* 5-atom W cluster on α-cristobalite SiO2(101) at 4.9 F nm⁻², lowest-energy geometry found, no chemical reaction with the support: r2SCAN+rVV10 (remark: this method missed its lab check; a much lower form may have been missed; rests on an intact structure that is metastable against reacting with the surface) energy cost of splitting off one atom as an isolated adatom 6.81 eV
* low-density non-crystalline InGaZnO4 (mass density 5.53 g/cm³), In atom (with a share of the trapped electrons; neighbours O at 2.16, 2.19 and 2.21 Å; nearest metal Zn at 2.99 Å; 2.16 Å from the defect) at an O vacancy holding one H (charge -1; as H on metal; the missing O was bonded to 1 In, 1 Ga and 2 Zn; nearest metals Ga at 1.9 Å, Zn at 2.0 Å, In at 2.2 Å, Zn at 2.7 Å and Ga at 3.5 Å): HSE06 on r2SCAN geometries (remark: such values missed their lab check, which had only other elements; a learned potential made the glass; it may ionize in a larger cell; metals trap two of the electrons, and in HSE06 such forms are almost never as stable as charge +1) nuclear quadrupole interaction constant C_Q(¹¹⁵In) -181 MHz, EFG asymmetry parameter η 0.72
* M-phase (P21/c) HfO2 (-111) film with 8 layers of metal ions and vacuum on both sides, relaxed in-plane lattice parameters, as-cut surface areas, clean surfaces: one-shot HSE06 on r2SCAN+rVV10 orbitals and geometries (remark: not checked against measurements) specific surface energy (mean of both faces) 1.11 J/m², total energy relative to the bulk m-phase (P21/c) 188.7 meV per cation
* dissociation of adsorbed CO2 into adsorbed CO and O on O-precovered Ru(10-15) (8.9 O atoms per nm²), slab area 1.35 × 10⁻¹⁴ cm² per cell: optB88-vdW//rev-vdW-DF2 (remark: the same calculation in rev-vdW-DF2 missed its lab check on clean surfaces' barriers; the barrier may be too high, as the path starts above the reactants' lowest state; the layer rearranges into a higher form than its reference, and a lower one may exist; the search may have missed a lower arrangement of the layer; it binds differently on the clean surface) ΔΔE_TS (covered − clean, each vs. gas phase) 1.21 eV
* amorphous MoO3 surface (4.1 OH nm⁻²) representing the native oxide on Mo relative to the amorphous SiO2 surface (4.1 OH nm⁻²), initial uptake of HfCl4 after the inhibitor butanethiol (100 Pa; a layer with a one-molecule gap in each cell wherever it stays), under 10 Pa of precursor: transition-state theory on rev-vdW-DF2//r2SCAN+rVV10 (no better than guessing on published processes) (remark: this method missed its lab check on sticking probabilities; first steps on ideal surfaces, not a film's selectivity; one patch of a glass that a learned potential made; the slab has a lower form; this approach missed its lab check on selectivity) log10 of the uptake rate on oxidised Mo over that on SiO2 at 150 °C -0.1, log10 of the uptake rate on oxidised Mo over that on SiO2 at 250 °C 0.0, log10 of the uptake rate on oxidised Mo over that on SiO2 at 350 °C 0.2
* gaseous ReO⁺, cation of: rhenium monoxide: ωB97M-V//ωB97X-D3(BJ) (remark: a ground state's spin is unsure) GS spin multiplicity 5
* bare Mo(110) surface, reaction AlMe3 → AlMe2* + Me* (AlMe3 = trimethylaluminium), 1.12 nm² supercell, gas pressure 10 Pa: transition-state theory on rev-vdW-DF2//r2SCAN+rVV10 (remark: this method missed its lab check on sticking probabilities; a lower path may exist; a lower, reacted state exists) common logarithm of the forward reaction rate coefficient (per second, from the adsorbed state) at 250 °C 12.8
* M-phase (P21/c) ZrO2 (010) film with 6 layers of metal ions and vacuum on both sides, replacement of 3 O by 2 N at an areal density of 1 per 27 Å² on each face: one-shot HSE06 on r2SCAN+rVV10 orbitals and geometries (remark: not checked against measurements; the k-mesh can miss a band edge) ionisation potential averaged over the two faces 7.75 eV, electron affinity χ (two-surface average) 3.94 eV, theoretical energy band gap (counting any surface states) 3.80 eV
* trinickel silicide in Pm-3m, #221, O bound to the Si vacancy: PBEsol on rescaled r2SCAN geometries (remark: not checked against measurements) log10 of the vacancy concentration per host atom required to trap 50% of the O at 100 °C -22.7, log10 of the vacancy concentration per host atom required to trap 50% of the O at 400 °C -13.0, log10 of the vacancy concentration per host atom required to trap 50% of the O at 800 °C -8.6
* a Si dangling bond (backed by two Si and one O) near the interface of HfO2/nitrided SiO2 on Si(001), 0.4 Å into the Si from interface 1, the upper (001) face of Si against SiO2, total charge 0, reaction: Si• + H2 → Si-H + H: HISS (remark: one path at one site in one model; the released atom ends up bonded, not free; the same calculation in HSE06 missed its lab check) forward activation energy 0.86 eV
* thermal ALD of NiSi on Ni/Si-terminated NiSi(111) using NiCl2 and then Si3H8, doses: 10 Pa for 2 s then 100 Pa for 10 s, with 5 s purges: a mean-field microkinetic model on optB88-vdW//rev-vdW-DF2 (worse than guessing on published processes) (remark: this model missed its lab check; growth from the precursor alone may be false; some by-products' volatility is assumed; unlimited, CVD-like growth from an endless supply of gas, off the film's composition; the amount may depend on the film's assumed reach) net Ni loading per cycle at T = 400 °C 44 atoms/nm², net Si loading per cycle at T = 400 °C 88 atoms/nm²
* Al2O3 (amorphous, 7.2 surface OH per nm²), surface Al atom (bonded to 5 O; 1.4 Å below the surface's top heavy atom): r2SCAN+rVV10 (remark: one small patch, and a learned potential made the glass; the surface is metastable, as it has a lower form) minimum bond distance r_min(Al–O) 1.71 angstrom, longest Al-O bond distance 2.17 angstrom
* gas-phase negative ion formation via e⁻ + RhCl(PF3) → Rh(PF3) + Cl⁻: r2SCAN-D4//ωB97X-D3(BJ) (remark: not checked against measurements; a ground state's spin is unsure) thermochemical onset at 0 K -0.18 eV
* isolated neutral Fe–Tl atom pair, pair energy minus the sum of the isolated-atom energies, lowest state found: scalar-relativistic r2SCAN (remark: not checked against measurements) V(r = 0.35 Å) 7556.8 eV, V(r = 0.4 Å) 5146.2 eV, V(r = 0.45 Å) 3631.7 eV, V(r = 0.5 Å) 2628.6 eV, V(r = 0.6 Å) 1414.1 eV, V(r = 0.7 Å) 785.5 eV
* amorphous Si3N4, surface groups: 4.3 NH2/nm² + 4.3 NH/nm², reaction Ru(tmm)(CO)3 → RuC7H6O3(NH2)* (in which the surface's Si-N bond parts, with what it took from the surface in brackets; Ru(tmm)(CO)3 = tricarbonyl(trimethylenemethane)ruthenium), 1.16 nm² of surface per supercell: rev-vdW-DF2//r2SCAN+rVV10 (remark: not checked against measurements; its edge-sharing tetrahedra may be unusually reactive; one patch of a glass that a learned potential made; the slab has a lower form) final-state energy with products adsorbed, relative to reactants at infinite separation -0.43 eV
* pristine Cu(100), ordered monolayer of the carboxylic acid C12H24O2 (R-COOH → RCOO* + ½ H2, R = undecyl), 3.94 molecules per square nanometre, with 1 in the computational cell: rev-vdW-DF2 (remark: not checked against measurements) reaction energy per molecule relative to the uncoated surface and gas-phase molecules (negative = favorable) -1.78 eV, SAM formation energy per area vs the unfunctionalized surface and gas-phase precursor (favorable when negative) -7.0 eV/nm², bare-substrate work function 4.82 eV